Calculated properties

Q: What does DD-r2SCAN give for a vacancy of O next to a vacancy of O in HfZrO4 (Pc) (on the O site with 2 Hf + 1 Zr neighbours at a mean 2.11 Å and the O site with 2 Hf + 2 Zr neighbours at a mean 2.19 Å, net spin 1 μB at charge +3 and 0 μB at charge +2, in a metastable form at charge +3) (remark: one charge is never the lowest (negative U); the pair isn't bound at some charges; such values missed their lab check)?
A: The emission FWHM at 0 K for electron capture in charge state +3 is 0.48 eV.

Task: estimate the HISS result for substitutional silver on the silicon site (AgSi) in low quartz (silica) (spin magnetic moments of 2 and 1 μB in charge states +1 and 0, respectively) (remark: the same atoms are lower as another defect; such values missed their lab check).
Answer: emission FWHM at 0 K for electron capture in charge state +1 0.52 eV

Task: estimate the DD-r2SCAN result for substitutional cobalt on the yttrium site (CoY) in cubic yttrium oxide (Y site with 6 O ligands, mean bond length 2.28 Å, net spin moment 4 μB when the charge is 0 and 3 μB when it is -1) (remark: such values missed their lab check).
Answer: emission FWHM at 0 K for electron capture in charge state 0 0.63 eV

Task: estimate the DD-r2SCAN result for the sulfur-platinum pair (SSi–PtSi) in diamond cubic silicon (spin magnetic moments of 1 and 2 μB in charge states +1 and 0, respectively) (remark: the spin is unsure; such values missed their lab check).
Answer: emission FWHM at 0 K for electron capture in charge state +1 0.11 eV and emission bandwidth at 0 K for hole capture by a center of charge 0 0.12 eV

Q: What does HISS give for the vacancy-magnesium pair (VAl–MgAl) in 2H-aluminum nitride (spin magnetic moments of 3 and 2 μB in charge states -1 and -2, respectively) (remark: the spin is unsure; the pair isn't bound at some charges; such values missed their lab check)?
A: The emission FWHM at 0 K for electron capture in charge state -1 is 0.56 eV.

Task: estimate the DFT-HSE06 result for Nb on Al's site in alpha-Al2O3 (R-3c) (net spin 1 μB at charge +1 and 2 μB at charge 0) (remark: such values missed their lab check).
Answer: emission FWHM at 0 K for electron capture in charge state +1 0.75 eV and emission bandwidth at 0 K for hole capture by a center of charge 0 0.71 eV

Task: estimate the DD-r2SCAN result for substitutional cadmium on the indium site (CdIn) in cubic indium oxide (In site with 6 O ligands, mean bond length 2.19 Å, net spin moment 1 μB when the charge is 0 and 0 μB when it is -1) (remark: such values missed their lab check).
Answer: emission FWHM at 0 K for electron capture in charge state 0 0.44 eV

Task: estimate the HISS result for substitutional copper on the gallium site (CuGa) in cubic gallium phosphide (spin magnetic moments of 2 and 1 μB in charge states 0 and -1, respectively) (remark: such values missed their lab check).
Answer: emission FWHM at 0 K for electron capture in charge state 0 0.13 eV and emission bandwidth at 0 K for hole capture by a center of charge -1 0.13 eV

Q: What does DFT-HSE06 give for substitutional technetium on the titanium site (TcTi) in rutile titanium dioxide (spin magnetic moments of 0 and 1 μB in charge states +3 and +2, respectively) (remark: depends on the cell's size; such values missed their lab check)?
A: The emission FWHM at 0 K for electron capture in charge state +3 is 0.57 eV.

Task: estimate the HISS result for the silicon-carbon pair (SiHf–CO) in monoclinic hafnium oxide (on O bonded to 4 Hf at 2.20 Å on average, magnetization 0 μB per cell at charge +2 and 1 μB per cell at charge +1, not the lowest-energy form at charge +2) (remark: it has rearranged away from the named sites; one charge is never the lowest (negative U); the host also self-traps holes; such values missed their lab check).
Answer: emission bandwidth at 0 K for hole capture by a center of charge +1 0.57 eV

Task: estimate the DD-r2SCAN result for interstitial N in monoclinic ZrO2 (P21/c) (net spin 1 μB at charge 0 and 0 μB at charge -1, in a metastable form at charge 0) (remark: one charge is never the lowest (negative U); such values missed their lab check).
Answer: emission FWHM at 0 K for electron capture in charge state 0 0.57 eV

Task: estimate the DFT-HSE06 result for the vacancy-phosphorus pair (VN–PSi) in β-silicon nitride (P6_3/m) (N site with 3 Si ligands, mean bond length 1.74 Å, net spin moment 1 μB when the charge is +1 and 0 μB when it is 0) (remark: one charge is never the lowest (negative U); such values missed their lab check).
Answer: emission FWHM at 0 K for electron capture in charge state +1 0.59 eV

Task: estimate the DFT-r2SCAN result for Zn on Ga's site next to a vacancy of As in zinc-blende GaAs (F-43m) (net spin 0 μB at charge +2 and 1 μB at charge +1) (remark: one charge is never the lowest (negative U); such values missed their lab check).
Answer: emission FWHM at 0 K for electron capture in charge state +2 0.12 eV

Task: estimate the HISS result for the vacancy-zinc pair (VN–ZnGa) in wurtzite gallium nitride (P6_3mc) (spin magnetic moments of 1 and 0 μB in charge states +1 and 0, respectively) (remark: one charge is never the lowest (negative U); such values missed their lab check).
Answer: emission FWHM at 0 K for electron capture in charge state +1 0.43 eV

Q: What does DFT-r2SCAN give for the hydrogen-arsenic pair (H_i–As_Si) in 4H-silicon carbide (Si site with quasi-cubic stacking, spin magnetic moments of 1 μB in the +1 charge state and 0 μB in the 0 charge state, with the 0 state in a metastable atomic configuration) (remark: one charge is never the lowest (negative U); such values missed their lab check)?
A: The emission FWHM at 0 K for electron capture in charge state +1 is 0.42 eV.

Q: What does HISS give for a substitutional chlorine impurity (ClC) in diamond (carbon) (spin magnetic moments of 2 and 3 μB in charge states +1 and 0, respectively) (remark: the spin is unsure; such values missed their lab check)?
A: The emission FWHM at 0 K for electron capture in charge state +1 is 0.53 eV and the emission bandwidth at 0 K for hole capture by a center of charge 0 is 0.48 eV.